[r2SCAN on HSE06 geometries] m-zirconium(IV) oxide, sulfur atom occupying an oxygen lattice site (S_O), charge -1, spin 1/2, on the O site with 3 Zr at a mean 2.09 Å, about C1 symmetry, nucleus: Zr with 7 O at 2.06 to 2.30 Å, 5.63 Å from the atom with the most spin (remark: not checked against measurements): ⁹¹Zr nuclear quadrupole coupling constant (NQCC) = -24.8 MHz